A neutral Mg vacancy (site 2 of 2) in Mg2SnGeO6 [R3] (40-atom cell) was studied in DFT-PBE, where its total spin moment ms of the cell equals 2 Bohr magnetons and its largest local magnetic moment (spin contribution) equals 0.197 Bohr magnetons.
Al(Ge) in germanium disulphide (GeS2) [No. 12] (1 of 12 replaced) was studied in rev-vdW-DF2 (remark: doubtful: the moment doesn't fit the electron count, so bands are partly filled on this k-mesh), where its total spin moment ms of the cell equals 0.889 Bohr magnetons and its largest local magnetic moment (spin contribution) equals 0.090 Bohr magnetons.
Bi substituting for Ge (site 2 of 2) in Ge5SiN8 [I-4] (20% Bi) was studied in DFT-HSE06 (remark: doubtful), where its total spin moment ms of the cell equals 0.023 Bohr magnetons and its largest local magnetic moment (spin contribution) equals 0.006 Bohr magnetons.
Within DFT-PBEsol, C substituting for N (site 2 of 4) in Ga5AlN6 [R3] (1 in 24) (remark: doubtful: the moment doesn't fit the electron count, so bands are partly filled on this k-mesh) is found to have a total spin moment ms of the cell of 0.744 Bohr magnetons and a largest local magnetic moment (spin contribution) of 0.127 Bohr magnetons.
Within RPBE, In(Si) in willemite-II trisilicon tetranitride (1 of 12 replaced) is found to have a total spin moment ms of the cell of 0.996 Bohr magnetons and a largest local magnetic moment (spin contribution) of 0.044 Bohr magnetons.
Vac(Ti)^0 (site 1 of 2) in ordered Hf0.25Ti0.75O2 [No. 65] (24-atom supercell) was studied in WC, where its total spin moment ms of the cell equals 3.972 Bohr magnetons and its largest local magnetic moment (spin contribution) equals 0.526 Bohr magnetons.
Sb(Hf) in Mg2HfSiO6 [No. 146] (1 of 4 replaced) was studied in r2SCAN+D3(BJ), where its total spin moment ms of the cell equals 1 Bohr magnetons and its largest local magnetic moment (spin contribution) equals 0.155 Bohr magnetons.
Vac(Ge)^0 (site 1 of 3) in ordered Si0.5Ge0.5 [No. 156] (biaxially strained by +1.5% in the (0001) plane ({111} in cubic notation), cell of 24 atoms) was studied in DFT-HSE06 (remark: doubtful), where its total spin moment ms of the cell equals 0.500 Bohr magnetons and its largest local magnetic moment (spin contribution) equals 0.088 Bohr magnetons.
W(i)^0 in α-tungstic oxide [No. 129] (32-atom supercell) was studied in DFT-PBE (remark: doubtful: the moment doesn't fit the electron count, so bands are partly filled on this k-mesh), where its total spin moment ms of the cell equals 2.819 Bohr magnetons and its largest local magnetic moment (spin contribution) equals 1.810 Bohr magnetons.
Within PW91, P(O) in Zn2HfO4 [No. 141] (1 of 16 replaced) (remark: doubtful) is found to have a total spin moment ms of the cell of 0.333 Bohr magnetons and a largest local magnetic moment (spin contribution) of 0.080 Bohr magnetons.
Within DFT-PBE, a vanadium-for-Ti substitution in titanium orthosilicate (TiSiO4) [No. 65] (1 of 4 replaced) is found to have a total spin moment ms of the cell of 1 Bohr magnetons and a largest local magnetic moment (spin contribution) of 0.786 Bohr magnetons.
Fe(Mn) in rutile manganous fluoride [No. 136] (1 of 8 replaced) was studied in PBEsol+U, where its total spin moment ms of the cell equals 1 Bohr magnetons and its largest local magnetic moment (spin contribution) equals 4.673 Bohr magnetons.